We ran HLE17 on HfZnAl2 [No. 65] and found that its DOS within ~0.4 eV of EF is 0.273 states/eV per atom.
When CaAg3Si [No. 107] is calculated with r2SCAN+SOC, the DOS within ~0.2 eV of EF is 0.419 states/eV per atom.
We ran HSE06 on La2Rh [R-3m] (-0.8% biaxial strain in the (0001) plane) and found that its average volume per atom is 32.8 A^3/atom.
When SrCaCuGa [No. 160] is calculated with SevenNet-l3i5 (machine-learned potential), the elastic constant C44 is 6.19 GPa, the Hill-averaged Poisson ratio is 0.331, the longitudinal acoustic velocity (polycrystalline average) is 3.405 km/s, the speed of sound (shear waves, polycrystal) is 1.713 km/s and the θD from the mean sound velocity is 179.7 K.
When BaLaAu2Sn2 [No. 164] is calculated with PBEsol, the bulk elastic modulus is 56 GPa.
We ran PBEsol on K2PtS2 [No. 36] and found that its electron effective mass m* is 0.71 m₀.
We ran r2SCAN-L on Pd2Te [P63/mmc] and found that its DOS within ~0.2 eV of EF is 0.631 states/eV per atom.
When In2Al2PSb3 [No. 160] (-3% biaxial strain parallel to (0001)) is calculated with r²SCAN, the DOS within ~0.2 eV of EF is 0.032 states/eV per atom, the E_strain is 19.24 meV per atom and the mean in-plane stress (negative in compression) is -3.599 GPa.
We ran PBEsol on YPt [No. 194] and found that its enthalpy of formation is -1.16 eV atom⁻¹. Experimentally, YPt (phase not stated) has a formation enthalpy of -208 kJ/mol (298 K, high temperature calorimetry).
When CuMn2InS4 [No. 121] is calculated with r²SCAN, the calculated Eg (direct) is 1.539 eV.
We ran SCAN+rVV10 on Ga2At3 [No. 141] (under biaxial strain of +1.5% in the (110) plane, other dimensions fixed) and found that its E_strain is 1.723 meV per atom and its mean in-plane stress (negative in compression) is 0.691 GPa.
When InAl3AsBi3 [Amm2] is calculated with PBEsol, the wavenumber of the lowest-lying optical phonon at the Brillouin zone centre (negative if imaginary) is 28.50 cm-1.